## Rh-on-Rh(111) thermal ALD (Rh(C5H5)(C2H4)2 → HI → H₂), doses: 10 Pa for 2 s then 100 Pa for 10 s then 100 Pa for 10 s, with 5 s purges
a mean-field microkinetic model on optB88-vdW//rev-vdW-DF2 (worse than guessing on published processes) results
remark: this model missed its lab check; the model has no sink for the precursor's carbon, so any that stays limits growth; self-limited growth, with solid C favoured
net Rh GPC at 200 °C: 0.18 atoms/nm²
net Rh GPC at 300 °C: 2.1 atoms/nm²